First-principles data

When gaseous P(NH2)2 (name: diamidophosphorus) is calculated with binary-encounter-Bethe (BEB) theory on Hartree-Fock orbitals with an ωB97M-V threshold (remark: not checked against measurements), the peak total electron-impact ionization cross section is 8.83 Å² and the electron energy at the peak of the ionization cross section is 70 eV.